DFT results

With PBEsol, we obtain for ZrNiSi2(010) surface in #31 (slab thickness = 17.2 Å) a DOS within ~0.2 eV of EF of 0.445 states/eV per atom. Calculations on Nb2MoSi6(001) surface in #21 (slab thickness = 19.6 Å) with optB86b-vdW yield a DOS within ~0.2 eV of EF of 0.493 states/eV per atom. Calculations on a film with its surfaces parallel to the (001) planes of W (about 8 Å thick, with molybdenum in place of the outermost tungsten) with RPBE yield a DOS within ~0.2 eV of EF of 0.802 states/eV per atom. Calculations on Ru3Ga in P63/mmc with RPBE yield a DOS within ~0.2 eV of EF of 1.347 states/eV per atom, an electron spin polarization in an energy window around EF of 16.31 % and a highest spin moment of any atom of 0.261 μ_B. With PBE, we obtain for B2 ScRu(110) surface (slab thickness = 9.0 Å) a DOS within ~0.2 eV of EF of 0.969 states/eV per atom. Calculations on TiVGe4(110) surface in #22 (slab thickness = 4.2 Å) with r2SCAN yield a DOS within ~0.2 eV of EF of 0.447 states/eV per atom. With PBEsol, we obtain for the (0001) surface of VGaSb in P3112 (9.3 Å film) a DOS within ~0.2 eV of EF of 0.816 states/eV per atom, an electron spin polarization in an energy window around EF of 2.34 % and a highest spin moment of any atom of 1.775 μ_B. Calculations on the (11-20) surface of CoNiSi4 in R-3m (3.8 Å film) with PBEsol yield a DOS within ~0.2 eV of EF of 0.495 states/eV per atom. Calculations on bcc K(110) surface (slab thickness = 11.2 Å) with r2SCAN yield a DOS within ~0.2 eV of EF of 0.842 states/eV per atom. Calculations on Mo(110) surface in #229 (slab thickness = 4.4 Å) with PBEsol yield a DOS within ~0.2 eV of EF of 1.046 states/eV per atom. With PBE, we obtain for ordered Hf0.25Ti0.75 in #123 a DOS within ~0.2 eV of EF of 1.794 states/eV per atom. Calculations on MoP(11-20) surface in #194 (slab thickness = 6.4 Å) with PBEsol yield a DOS within ~0.2 eV of EF of 0.872 states/eV per atom. Calculations on the (11-20) surface of NiPt in R-3m (5.3 Å film) with LDA yield a DOS within ~0.2 eV of EF of 1.927 states/eV per atom, an electron spin polarization in an energy window around EF of -56.81 % and a highest spin moment of any atom of 0.823 μ_B. With LDA, we obtain for a film with its surfaces parallel to the (001) planes of SnBi (film thickness ~10 Å) a DOS within ~0.2 eV of EF of 0.540 states/eV per atom. With LDA, we obtain for a (11-20) film of HfWC (about 8 Å thick) a DOS within ~0.2 eV of EF of 0.718 states/eV per atom. Calculations on ordered Ta0.5Nb0.5C in #187 with PBEsol yield a DOS within ~0.2 eV of EF of 0.832 states/eV per atom and an average vF of 3.354 10⁵ m/s.